With DLPNO-CCSD(T)/CBS//B3LYP-D4 plus ωB97M-V/SMD solvation with no outer waters, we obtain for the reaction of [TaO(OH)3(H2O)2] with HNO2 in water to give [Ta(NO2)(OH)4(H2O)] and H2O (ligand, in any protonation state: nitrite) (remark: not checked against measurements, and ωB97M-V/SMD's mean absolute error on binding constants is 8.1 log units) a log_10 K (25 °C) of 0.0. With LC-ωPBE-D3(BJ)/SMD//B3LYP-D4 with no outer waters, we obtain for the aqueous equilibrium [SiO2(C2H3O2)(OH)]²⁻ + C2H4O2 + H2O ⇌ [Si(C2H3O2)2(OH)4]²⁻ (ligand, in any protonation state: acetate) (remark: not checked against measurements, and ωB97M-V/SMD's mean absolute error on binding constants is 8.1 log units) a log_10 K (25 °C) of 3.3.